Simulation summary

1. CuBe2BS4 (space group Pc), temperature: 300, bands: hse06, carriers: holes, doping: 19: derived from HSE06 and from r2SCAN's bands fitted to HSE06's (with spin-orbit coupling) calculated SOC-corrected band gap 3.37 eV
2. RbAcO2 (space group R-3m, #166), temperature: 300, carriers: holes, doping: 19: r2SCAN's bands with HSE06's correction to the gap (with spin-orbit coupling) calculated SOC-corrected band gap 4.02 eV
3. Cs4Ag3AuI8 (space group Pm): HSE06 calculated SOC-corrected band gap 2.81 eV
4. KNbN2 (space group Pna2_1, #33): derived from HSE06 and from r2SCAN's bands fitted to HSE06's (with spin-orbit coupling) calculated SOC-corrected band gap 2.93 eV
5. MgGa2Te4 (space group I-4, #82), temperature: 300, carriers: electrons, doping: 19: derived from HSE06 and from r2SCAN's bands with HSE06's correction to the gap (with spin-orbit coupling) calculated SOC-corrected band gap 1.91 eV
6. Mg2WTe2Cl4 (space group P3m1, #156), gap: HSE06, wavelength: 589, thickness: 500: HSE06 (with r2SCAN's spin-orbit coupling added) calculated SOC-corrected band gap 1.01 eV, calculated Eg^dir − Eg (with SOC) 0.00 eV
7. CuAl2AsSe2 (space group I-4m2, #119): derived from HSE06 and from r2SCAN's bands with HSE06's correction to the gap (with spin-orbit coupling) calculated SOC-corrected band gap 1.79 eV
8. RbLiS (space group P4/nmm, #129): r2SCAN's bands with HSE06's correction to the gap (with spin-orbit coupling) calculated SOC-corrected band gap 3.80 eV